{"formula": "amorphous InGaZnO4 of low density (5.53 g/cm³)", "case": "Ga atom (neighbours O at 1.86, 1.87, 1.90, 1.95 and 2.17 Å; nearest metal In at 3.04 Å; 2.59 Å from the defect) at interstitial H (charge +1; as a hydroxyl; nearest metals Ga at 2.4 Å, Ga at 2.6 Å, Zn at 2.6 Å, Zn at 2.9 Å and Ga at 3.0 Å)", "xc": "HSE06 ΔSCF on r2SCAN geometries", "remark": "not checked against measurements; a learned potential made the glass; without the cell's charged background, about 0.2 eV higher per unit of positive charge", "core-level Ga 2p binding-energy shift (relative to its element's mean in the defect-free film) [eV]": 0.24}